Computed values

Os<sub>2</sub>GeP<sub>2</sub>S (space group Pm), (101) slab by r2SCAN (remark: may be polar) => surface formation energy 1.7 J m⁻²
LiLaAl<sub>4</sub>Si<sub>4</sub> (space group P-3m1) by r2SCAN => computed bandgap energy 0.0 eV
Na2CuSb (space group Cmcm), temperature: 600, bands: hse06, carriers: holes, doping: 19 by AMSET without the carriers' screening of phonons (r2SCAN's bands fitted to HSE06's, with spin-orbit coupling) => AMSET thermopower at 600 K for 10¹⁹ cm⁻³ hole doping 331 μV K⁻¹, maximum p-type power factor at 600 K from AMSET 8.0 μW/(cm K²), doping-optimised p-type AMSET power factor along the most favourable axis at 600 K 38.5 μW/(cm K²), thermoelectric power factor (PF) anisotropy ratio, best/worst axis, with hole doping optimized for the best axis (AMSET, T = 600 K) 1000, ZT_max (p-type, T = 600 K, κ<sub>ph</sub> assumed) 0.35
LaLuO3 (space group Pnma) by r2SCAN => volume 15 Å3/atom